Computed values

A vacancy of Al next to a vacancy of O in theta-Al2O3 [C2/m] (charge +2, spin 3/2, on the Al site with 4 O at a mean 1.77 Å and the O site with 3 Al at a mean 1.83 Å, about Cs symmetry, nucleus: Al with 4 O at 1.76 to 1.79 Å, 5.98 Å from the atom with the most spin, mean of 2 alike) was studied in DD-PBE0 on HSE06 geometries (remark: the ground state is unsure), where its quadrupole coupling eQVzz/h of ²⁷Al equals -7.24 MHz and its net spin on the atom (in its Voronoi cell) equals -0.004 electrons. the reaction MoHCp(CO)3* + H* → MoH(CO)3* + CpH* on Mo(110) was studied in harmonic transition-state theory on rev-vdW-DF2 (remark: this method missed its lab check on barriers; only an estimate, as no saddle converged; further bonds break past the saddle), where its log10 of the forward rate constant in s⁻¹ (200 °C, per site at unit coverages) equals -21.7, its log10 of the forward rate constant in s⁻¹ (300 °C, per site at unit coverages) equals -15.4, its log10 of the forward rate constant in s⁻¹ (400 °C, per site at unit coverages) equals -11.1 and its log10 of the backward rate constant in s⁻¹ (300 °C, per site at unit coverages) equals -11.8. Within r2SCAN, oxygen interstitial migration in TiAl [P4/mmm] (highest-energy transition state of (001) in-plane migration, O with 4 Al and 2 Ti neighbors) (remark: run without spin, though r2SCAN would give the crystal moments) is found to have a Bader charge of O of -1.82 e and a Bader volume of O of 11.4 Å³. Within r2SCAN, the Oᵢ defect in monoclinic HfO₂ [P2₁/c] (M_tot = 0 μ_B at q = +2, M_tot = 1 μ_B at q = +1) (remark: one charge would lose its carrier to a band; such energies were too low in their lab check) is found to have a vertical emission energy if radiative (electron capture at charge +2) of 1.25 eV. Within RPBE//rev-vdW-DF2, dmap adsorbed on Al-terminated θ-CuAl2(001) precovered with 10.9 O per nm² (1.46 nm² cell, dmap: 1-dimethylamino-2-propoxide) (remark: the same calculation in rev-vdW-DF2 missed its lab check on clean surfaces; the surface itself rearranges; the layer rearranges into a lower form than its reference; the layer has a lower arrangement that the search missed; may include a further rebuilding of the surface) is found to have a formation energy (against CH4(g), H2O(g), NH3(g) and H2(g)) of 3.96 eV and a change in adsorption energy from the clean surface (positive if weaker) of -0.53 eV. Within r2SCAN+rVV10, the reaction Si-O + H2O → Si-OH + H-O of one molecule with one Si-O bond in amorphous La2Si2O7 (at one 1.62 Å bond picked for a low product, with the attacked Si bonded to 4 O, and the leaving O to 1 Si and 2 La at angles of 100° and 145° to the bond) (remark: barely checked against measurements; a learned potential made the glass; other bonds change too; probably about 0.2 eV too low, to judge by coupled cluster on molecules; the search is unsure in glasses with a metal; a higher saddle may lie on the way) is found to have a transition-state energy (relative to the free gas and the empty glass) of 0.56 eV. A Ga atom (bonded to 5 O; 2.45 Å from the defect) at interstitial H (charge -1; as a hydroxyl; nearest metals In at 2.3 Å, Ga at 2.5 Å, In at 2.5 Å, Ga at 2.8 Å and Zn at 3.0 Å) in InGaZnO₄ (amorphous, quench rate = 3 K/ps) was studied in r2SCAN (remark: not checked against measurements; a learned potential made the glass; metals trap two of the electrons, and in HSE06 such forms are almost never as stable as charge +1; without the cell's charged background, about 0.2 eV higher per unit of positive charge; with the core hole its sign may differ), where its initial-state Ga 1s binding-energy shift (relative to its element's mean in the defect-free film) equals 0.38 eV and its initial-state Ga 1s binding-energy shift (relative to the same atom without the defect) equals 0.30 eV. Within LDA, polar orthorhombic (Pca21) ZrO2 with Sc on 3.12% of the cation sites and Nb on 3.12% of the cation sites (stress-free, one quasi-random Zr30ScNbO64 cell) (remark: not checked against measurements) is found to have a lattice constant a of 5.207 Å, a lattice constant b of 5.008 Å and a lattice constant c of 5.025 Å. Within CCSD(T)//PBE0-D3(BJ), the gas-phase reaction Fe(iPrCp)2 → Fe(iPrCp) + iPrCp (remark: not checked against measurements; a ground state's spin is unsure) is found to have a bond dissociation enthalpy at 298 K of 498.1 kJ/mol. Ti₃O [P3̄1c] (r²SCAN geometry) was studied in r2SCAN + Boltzmann transport with a constant mean free path (remark: this method missed its lab check; the mean Hall coefficient's sign depends on the scattering that is assumed; the bands' parts of the mean Hall coefficient nearly cancel, so unequal scattering could change even its sign; so anisotropic that a polycrystal's value can lie far from the mean), where its ordinary weak-field Hall coefficient at 295 K (negative if electron-like) (field along a) equals -2.69 ×10⁻¹⁰ m³/C, its ordinary weak-field Hall coefficient at 295 K (negative if electron-like) (field along c) equals 8.36 ×10⁻¹⁰ m³/C and its ordinary weak-field Hall coefficient at 295 K (negative if electron-like) (averaged over directions) equals 0.993 ×10⁻¹⁰ m³/C. Within RPBE//r2SCAN+rVV10, the reaction Hf* + 4 F* + CH4(g) → Hf vacancy + HfF3(CH3)(g) + HF(g) at a top Hf atom (originally bonded to 6 F) on amorphous-state HfOF₂ (1.39 nm² supercell) (remark: r2SCAN+rVV10 missed its lab check on which materials etch; one site of one small amorphous model) is found to have an overall reaction energy per atom removed of 2.96 eV. gaseous Ru(iPrCp)2⁺ (doublet, cation of: bis(isopropylcyclopentadienyl)ruthenium) was studied in ωB97X-D3(BJ), where its Hirshfeld charge on the Ru atom equals 0.49 e, its Hirshfeld charge on each isopropylcyclopentadienyl ligand equals 0.25 e, its Hirshfeld spin population on the Ru atom equals 0.92 and its Hirshfeld spin population on each isopropylcyclopentadienyl ligand equals 0.04. The reaction Si-O + HF → Si-F + H-O of one molecule with one Si-O bond in Si₄O₅N₂ with an amorphous structure (precursor state, intact molecule beside a representative 1.59 Å bond in a 128° Si–O–Si bridge, target Si bound to 4 O, departing O to 2 Si) was studied in r2SCAN+rVV10 (remark: a learned potential made the glass), where its distance from the attacked Si to the leaving O equals 1.60 Å, its distance from the attacked Si to the molecule's F equals 3.05 Å, its distance from the molecule's F to the transferred H equals 0.95 Å and its distance from the leaving O to the transferred H equals 2.64 Å. A Zn atom (neighbours O at 1.90, 1.96 and 1.99 Å; nearest metal Zn at 2.64 Å; 1.96 Å from the defect) at an O vacancy (charge +1; the missing O was bonded to 4 Zn; nearest metals Zn at 1.9 Å, Zn at 2.0 Å, Zn at 2.8 Å, Zn at 2.9 Å and Zn at 3.2 Å) in amorphous oxide with a metal composition of In:Ga:Zn = 1:3:6 was studied in HSE06 on r2SCAN geometries (remark: a learned potential made the glass; this form is never the stable one in HSE06), where its net s spin on the atom (in its PAW sphere) equals 0.057 electrons, its net p spin on the atom (in its PAW sphere) equals 0.051 electrons and its net d spin on the atom (in its PAW sphere) equals 0.011 electrons. gaseous AsMe2(SMe)⁺ (doublet, cation of: (methanethiolato)dimethylarsine) was studied in ωB97X-D3(BJ), where its As-C distance (center to ligand) equals 1.926 Å, its As-S distance equals 2.139 Å, its C-As-C angle equals 110 degrees, its smallest C-As-S angle equals 105 degrees and its largest C-As-S angle equals 111 degrees. Within HSE06, B on Si's site next to F on O's site in α-quartz SiO2 [P3221] (charge -1, spin 1/2, about C1 symmetry, nucleus: O with 2 Si at 1.61 Å, 3.62 Å from the atom with the most spin) (remark: this charge is never the stable one) is found to have a net p spin on the atom (in its PAW sphere) of 0.002 electrons. Ti on Si's site next to interstitial H in β-Si3N4 [P63/m] (charge +1, C1 symmetry, local vibrational mode: the 2nd highest of 4, a bend or wag of H across its bond to N) was studied in PBEsol at r2SCAN's lattice, where its harmonic wavenumber equals 1340 cm-1. Within r2SCAN+rVV10, the reaction In(CH3)3(g) + H* → In(CH3)2* + CH4(g) (exchange with a surface group; the molecule's C atom bonds to the surface group's H atom, and the rest of the molecule stays on the surface) at a surface Al atom on H-covered (0001) surface of AlN (0.75 ML H coverage, 1.00 nm² surface cell) (remark: other bonds change too) is found to have a zero-point correction to the reaction energy (from the separated reactants to the separated products) of 0.12 eV. Within scalar-relativistic LDA, a single gas-phase pair of neutral Xe and Ir atoms (lowest potential curve found, separated-atom asymptote set to zero) (remark: not checked against measurements) is found to have an interaction energy (0.9 Å apart) of 521.3 eV, an interaction energy (1 Å apart) of 329.6 eV and an interaction energy (1.1 Å apart) of 209.9 eV. Within r2SCAN, the +2 charge state of a peroxide created by self-trapping of holes in a-Ga-Zn-O (Ga-to-Zn ratio of 5 to 1) (on atoms within a few angstroms of one oxygen site at the valence band top, originally bonded to gallium at 1.88 and 1.91 Å and zinc at 1.92 Å) (remark: a learned potential made the glass; not checked against measurements, and a related check on crystals missed; a single hole may be bound too weakly; one site in one model; the holes would rather be in the valence band) is found to have an effective correlation energy U of -0.06 eV. The Tiᵢ defect in WN [Pm3̄m] was studied in r2SCAN (remark: not checked against measurements), where its solution energy (against bulk Ti) equals -2.60 eV. The reaction CoCp(CO)2 → Co(C5H5)(CO)* + CO* (CoCp(CO)2 = dicarbonyl(cyclopentadienyl)cobalt) at a full inhibitor layer of aniline (bound by aniline → C6H6N* + ½ H2; 1.9 per nm²) on bare Ru(0001) slab (surface cell area 1.57 nm²) was studied in r2SCAN+rVV10 (remark: not checked against measurements), where its transition-state energy (relative to the separated reactants) equals -2.84 eV, its activation barrier (from the adsorbed state) equals 0.49 eV and its reaction energy (from the separated reactants to the adsorbed products) equals -3.75 eV. the reaction [Pb(NH₂OH)(H₂O)₅]²⁺ ⇌ [Pb(NH₂OH)(OH)(H₂O)₄]⁺ + H⁺ in aqueous solution (ligand, in any protonation state: hydroxylamine) was studied in r2SCAN-D4/SMD//B3LYP-D4 with no outer waters and a literature proton hydration energy (remark: the same calculation in ωB97M-V/SMD missed its lab check; the method's mean absolute error on like measurements is 4.0 log units), where its pKa at 25 °C equals 6.5. Ir-site Ti at the (111) ISF in Ir [Fm3̄m] was studied in r2SCAN, where its Bader charge of Ti (on the site nearest the fault plane) equals 1.61 e, its distance from Ti to its nearest atom (on the site nearest the fault plane) equals 2.69 Å, its Bader charge of Ti (far from the fault) equals 1.61 e, its distance from Ti to its nearest atom (far from the fault) equals 2.698 Å and its relaxation volume (far from the fault) equals 0.4 Å³.